First-principles data

formula & space group & system & functional & remark & result & experiment \\
\hline
HfWTc2 & Fm-3m & (110) surface & r²SCAN & - & workfunction 4.55 eV & - \\
TiCrC$_2$(10$\bar{1}$4) surface & R$\bar{3}$m & - & r²SCAN & - & γ$_{surf}$ 1.52 J/m2 & - \\
Rh$_3$Te$_2$ & Cmcm & - & r2SCAN+rVV10 & - & enthalpy of formation -0.29 eV/atom & - \\
Co$_8$Al$_{16}$B & R$\bar{3}$m & nonmagnetic calculation & r²SCAN & - & ρ$_{calc}$ 4.75 g/cm³; E$_{coh}$ 4.33 eV/atom; DOS at E$_F$ 0.224 per eV per atom & - \\
Zn3SeS2 & Cc & - & a fit to the RPA's screening (on r2SCAN's bands) & - & range-separation parameter μ 1.26 Å⁻¹ & - \\
Hg2ZnS3 & Cmc21 & - & QSGW & - & calculated energy band gap 1.73 eV & - \\
orthorhombic perovskite thulium nickelate & - & - & r²SCAN & 4f moments left out & magnetization M 0.20 μB per atom & - \\
YBiTe$_3$ & R3m & - & r2SCAN+rVV10 & - & ρ$_{calc}$ 6.55 g/cm³; formation energy with respect to competing phases 26 meV/atom; E$_{coh}$ 3.83 eV/atom & YBiTe3 (Bi2Te2S type, R-3m): density 6.7 g/cm³ (X-ray density) \\
purple plague (AuAl2) & Fm-3m & - & r2SCAN, from the Fermi surface & - & mean free-carrier plasma frequency ω$_{pl}$ 7.77 eV & - \\
SnGe$_{23}$O$_{48}$ & C2 & - & r2SCANh & - & enthalpy of formation -1.76 eV/atom & - \\
WCo$_7$ & P$\bar{6}$m2 & $\mathrm{Ne_{i}}$ center & r²SCAN & with the framework broken & E$_{bind}$ (single Ne interstitial) -6.93 eV & - \\
Ta$_2$NbC$_3$ & Immm & - & r²SCAN & - & V/N 11.2 Å³/atom & - \\
LiInSiO$_4$ olivine & - & - & G0W0 with the Bethe-Salpeter equation (from r2SCAN) & - & calculated E$_g$^opt (G0W0+BSE) 5.64 eV; G0W0-BSE energy of the first direct exciton 5.70 eV; calculated electron–hole binding energy counted in the optical gap E$_{opt}$ 0.53 eV & - \\
TiMoC$_2$ & R$\bar{3}$m & neutral $\mathrm{v_{C}}$ center, C-rich chemical potentials & r²SCAN & - & energy of formation -0.31 eV & - \\
HfZrN2 & R-3m & - & GGA-PBEsol & - & enthalpy of formation -1.91 eV/atom & - \\
calcite LuBO3 & R-3c & - & HSE & - & calculated energy band gap 6.91 eV & - \\
BaZn2O3 & Cmc21 & - & r2SCAN+rVV10 & - & electron effective mass m* 0.32 m₀ & - \\
pyrochlore lanthanum zirconate & - & - & r2SCAN (on a learned potential's structures, which DFT didn't relax again where its forces were small, with any size correction from that potential's own relaxations) & - & lowest energy barrier for long-range migration of interstitial Cu 1.168 eV & - \\
HgC$_4$N$_2$H$_{14}$Br$_4$ & P2$_1$/c & - & r2SCAN+D4 & - & rigidity modulus 7 GPa; E-modulus 18 GPa & - \\
Fe$_{15}$GaGe$_4$(111) surface & P4/mmm & - & r²SCAN & - & workfunction 4.20 eV & - \\
chalcopyrite lithium gallium selenide & - & - & r²SCAN & - & high-frequency dielectric constant ε$_∞$ (r2SCAN) 5.35 & - \\
CrSnO$_2$(01$\bar{1}$2) surface & R$\bar{3}$m & - & r²SCAN & - & γ$_{surf}$ 0.83 J/m2 & - \\
Sc$_2$Zn$_3$Ge & Pmc2$_1$ & - & r²SCAN & - & enthalpy of formation -0.54 eV/atom & - \\
GaAlAsP & R3m & - & r2SCAN+rVV10 & - & bulk modulus K 83 GPa & - \\